Calculated properties

| Crystal | Symmetry | Case | Theory | Remark | Result |
|---|---|---|---|---|---|
| CoCu4Al7 | Cmm2, orthorhombic | P = 16 GPa | EAM (force field) | - | volume 13.0 Å³ per atom |
| Sc4AsSe3 | I4/mmm, tetragonal | - | DFT-PBEsol | - | density of states within about 0.2 eV of the Fermi level 0.493 states/eV per atom; shear modulus (Hill average) 49.35 GPa; Young's modulus (Hill average) 125.3 GPa; elastic constant C11 219.6 GPa; elastic constant C12 30.49 GPa; elastic constant C13 28.26 GPa |
| HfRe2S3Se2Te | Cm, monoclinic | -2.4% biaxial strain parallel to (001) | PBE0 | doubtful: the step to a band edge, which was taken from another method's bands, may not hold here | computed band gap 1.67 eV |
| Au2Bi2O2SSe | P4mm | - | HSE06+D3 | - | volume 17.9 Å³ per atom |
| NaAgTlPO4 | I-4, tetragonal | - | DFT-PBEsol | - | volume 14.4 Å³ per atom |
| Ti12Cu3Ni | I4/mmm, tetragonal | - | optB88-vdW | - | density of states within about 0.4 eV of the Fermi level 1.079 states/eV per atom |
| Hf4Ni4TlInSb2 | I-4 | - | DFT-r2SCAN | doubtful | mean electron effective mass 0.51 electron masses |
| VNiSi | Pnma, orthorhombic | uniaxial strain ε = +1.2% along [001] | DFT-r2SCAN | - | longest distance from Si to its first shell of neighbours 2.547 Å; mean transverse strain -0.415 % |
| ZrPdCuIn | P4/nmm, tetragonal | - | DFT-PBEsol | - | computed band gap 0.00 eV |
| C4H5BrN2O | P-1, triclinic | P = 3 GPa | HSE06+D3(BJ) | - | computed band gap 4.71 eV |
| Mo3CrN4 | R-3m, rhombohedral | - | DFT (LDA) | doubtful | net magnetic moment 0.30 μB per atom |
| Ca2CuGa3Al4 | P-4m2, tetragonal | - | WC | - | density of states within about 0.2 eV of the Fermi level 0.225 states/eV per atom |
| Zr3Fe2Cu | Cmmm, orthorhombic | +2% biaxial strain parallel to (001) | PET-OMat-S (machine-learned potential) | - | energy relative to the unstrained cell 8.234 meV/atom; mean in-plane stress, positive in tension 4.024 GPa |
| ordered Zr0.5Ti0.5SiSe | P4mm, tetragonal | - | DFT-PBEsol | - | volume 16.9 Å³ per atom |
| In4Al3N6Sb | R3m | - | DFT-PBEsol | - | volume 15.3 Å³ per atom |
| LaMnGe | Pmmn, orthorhombic | parallel magnetic moments | DFT-r2SCAN | doubtful: it relaxed to a cell whose proportions differ from the given one's by over 8% | net magnetic moment 1.29 μB per atom |